According to DFT-r2SCAN, trigonal Ba$_6$RhPtAu (P$\bar{3}$1c) has a worst-axis resistivity scaling figure of merit ρ$_0$ × λ of 51.2 ×10⁻¹⁶ Ω m².
According to DFT-r2SCAN, PdPt5Sb2 (Pbam) has a number of electrons in occupied 5p states per Sb atom of 3.1 and a centroid of the occupied Sb 5p PDOS (E$_F$ = 0) of -5.49 eV.
According to DFT-r2SCAN, Ag5In (C2/m) has a shear modulus of 25.4 GPa, a Young's modulus of elasticity of 70.2 GPa, a Poisson ratio (ν) of 0.38, a density ρ of 10.1 g/cm3, a bulk modulus of 97.0 GPa and an elastic anisotropy (universal index) of 2.2.
According to DFT-HSE06, orthorhombic BaPdF$_4$ (Fddd) has a calculated E$_g$ of 3.50 eV.